CsScF3 in P63/mmc, hexagonal was studied in r²SCAN+rVV10, where its mean atomic volume equals 18.3 Å³ per atom.
Within r²SCAN, LiNbRhTl in F-43m is found to have a crystallographic density Dx of 10.53 g/cc, an E_hull (compound itself excluded from the hull) of 135 meV/atom and an atomisation energy per atom of 4.10 eV per atom.